Calculations on the etch step (*Si)2(*SiH)SiH + F2(g) → (*Si)2SiHF + *SiHF (F2 breaking the Si-Si dimer bond; biaxially strained by -2%) on silicon (100) surface in the 2×1 reconstruction with one hydrogen atom at each end of every dimer (cell area 1.14 nm²) with HSE06-D3(BJ)//r2SCAN+rVV10 (remark: its k-points omit Γ, so the gap may be too wide) yield a calculated gap of the thin slab with its surface states (before the step) of 2.12 eV, a highest occupied level of the slab (before the step, relative to vacuum) of -5.30 eV and a lowest unoccupied level of the slab (before the step, relative to vacuum) of -3.18 eV.
With ωB97X-D3(BJ), we obtain for the activated complex in the gas-phase protolytic reaction between SnH₂Cl₂ and H₂ that yields SnH₃Cl and HCl (on the S = 0 spin surface) a Sn-Cl distance (breaking bond) of 2.71 Å, a Sn-Cl Mayer bond order (breaking bond) of 0.49, a H-H distance (breaking bond) of 0.95 Å, a H-H Mayer bond order (breaking bond) of 0.45, a Sn-H distance (forming bond) of 1.92 Å and a Sn-H Mayer bond order (forming bond) of 0.44.
With detailed balance with unit sticking on rev-vdW-DF2, we obtain for adsorbed Al(CH₂CHCH₂)I₂ on Al-terminated Ni₂Al₃(101̄1) (remark: this method missed its lab check on binding energies) a log10 of the desorption rate constant in s⁻¹ (200 °C) of -15.4, a log10 of the desorption rate constant in s⁻¹ (300 °C) of -9.3 and a log10 of the desorption rate constant in s⁻¹ (400 °C) of -5.1.
Calculations on the band of the bend of OH bonded to Hf (one mode per cell) at the reacting site before the step OH* + MeSO3H → O3SMe* + H2O on hydroxylated m-HfO₂(1̄11) (2.3 terminal OH and 2.3 μ-OH per nm²) (1.3 nm² surface cell) with PBEsol (remark: such values missed their lab check in r2SCAN+rVV10) yield a harmonic wavenumber of 685 cm-1.
Calculations on Si–Si bond oxidation in Si(SiH₃)F₂-SiH₃ (Si cluster model) by aqueous HO₂⁻ (4 additional explicit water molecules, 1 M etchant, stepwise oxidation) with ωB97M-V/SMD//B3LYP-D4 (remark: this method missed its lab check; the change with temperature is unreliable; a deeper minimum may come first, from which it would be higher) yield a Gibbs energy barrier at 80 °C (largest rise from the reactants or any minimum reached first) of 35.2 kJ/mol and a log10 of the Eyring rate per bond in s⁻¹ (80 °C, 1 mol/L of etchant) of 7.7.
With r2SCAN, we obtain for B on Si's site next to C on Si's site in 3C-SiC (space group F-43m) (in its lowest form at each charge) (remark: the pair may not be bound; not checked against measurements) a lowest principal value of the elastic dipole (positive if it expands the crystal) (charge -1, Fermi level at the valence band top) of -22.5 eV, a middle principal value of the elastic dipole (positive if it expands the crystal) (charge -1, Fermi level at the valence band top) of -22.1 eV and a highest principal value of the elastic dipole (positive if it expands the crystal) (charge -1, Fermi level at the valence band top) of -21.9 eV.
Calculations on a Ga atom (bonded to 5 O at 1.86 to 2.08 Å) (the higher in coupling of 2 such) in amorphous In-Ga mixed oxide with a molar In-to-Ga ratio of 1:1 (defect-free quenched configuration #6) with r2SCAN (remark: such values missed their lab check; a learned potential made the glass) yield a quadrupole coupling C_Q of ⁷¹Ga of 24.5 MHz and a field-gradient asymmetry η of 0.09.
With RPBE//rev-vdW-DF2, we obtain for the reaction Ti(CH3)2Cp2(g) + 2 (CH3)3CNH2(g) → Ti(s) + 2 CpH(g) + 2 CH3C(CH3)NH(g) + 4 CH3(g) (remark: this method missed its lab check, putting depositions too far uphill) an electronic reaction energy of 9.47 eV, a reaction free energy with each gas at 1 bar (200 °C) of 4.64 eV, a reaction free energy with each gas at 1 bar (300 °C) of 3.78 eV and a reaction free energy with each gas at 1 bar (400 °C) of 2.93 eV.